Simulation summary

crystal, symmetry, functional, bandwidth of hyperbolic dispersion [eV], mean interband ε″ (800–2500 nm)
La3Ni2Rh2Si4, Immm, r2SCAN, 0.00, 39
Ca5AuSn4, P4/mmm, r2SCAN, 0.00, 23
Sc2TiNi2, Immm, r2SCAN, 0.00, 46
Ba4AsI2Cl, P2/m, r2SCAN+rVV10, 0.00, 4.1
SrPd2Ge, P6_3/mmc, r2SCAN, 0.76, 5.3
ErAu3, Pmmn, r2SCAN, 0.00, 42
CaY2Ni4In2, C2/m, r2SCAN, 0.00, 37
Ca4PdSn8, Pmm2, r2SCAN, 0.00, 52
ordered Mg1.5Zn2.5Ga, C2/c, r2SCAN, 0.00, 96
La2Zn15Al2, R-3m, r2SCAN, 0.00, 46
BaCa2Ag9, R-3m, r2SCAN, 0.00, 48
Ca2MgPt4Si3, P-4m2, r2SCAN, 0.00, 40
Y2ZnGa9, P4/mmm, r2SCAN, 0.00, 86
YNiCu4, P-6m2, r2SCAN, 0.00, 42
CaNi2Sn, Pmma, r2SCAN, 0.00, 38
PdN2Se, Cmcm, r2SCAN+rVV10, 0.58, 3.6